Simulation summary

According to PET-OMAD-S (machine-learned potential), BaSrCd2Hg2 [Imm2, orthorhombic] has a shear modulus (Hill average) of 14.94 GPa, a Young's modulus (Hill average) of 39.24 GPa, a highest zone-centre vibration of the computed cell of 130.0 cm⁻¹, an energy of mixing from BaSrHg4 and BaSrCd4 in the F-43m structure of -14.71 meV/atom, a Poisson's ratio (Hill average) of 0.314 and a longitudinal speed of sound in a polycrystal of 2.533 km/s. At the PET-MAD-S 1.6 (machine-learned potential) level, Cd2Zn2Hg2S3Se3 [Cm, monoclinic] shows a formation energy of -0.6 eV per atom. According to r²SCAN, Ca3ScCu3Au [I4/mmm, tetragonal] has a volume of 21 Å³ per atom. According to HSE, RbMnSe2 (100) [I-4m2, tetragonal] (7.9 Å thick) (remark: doubtful: it includes the strain energy of another functional's geometry) has a surface energy of 0.3 J/m².